HfPb2 [P4/nmm, no. 129] by DFT-r2SCAN -> volume 26.1 Å³ per atom
KClF2 [C2/m] by r²SCAN0 -> calculated smallest direct gap 6.538 eV
ordered PbSnS1.5Se0.5 [R-3m, no. 166] by DFT-r2SCAN (remark: doubtful: the gap is so narrow that the bands may be crossed or inverted) -> calculated smallest direct gap 0.079 eV
MnIr2 [Cmmm, no. 65], +1.2% axial strain in the [010] direction by DFT-PBEsol -> net magnetic moment 0.71 μB per atom